Calculated properties

crystal  space group  method  crystallographic density Dx [g/cm^3]  ΔE vs. competing phases [meV/atom]  cohesive energy Ec [eV/atom]
Gd7ScNb8O32  C2, #5  DFT (r2SCAN)  6.66  11  7.03
SrPbS2  R-3m, #166  DFT (r2SCAN)  5.46  24  4.18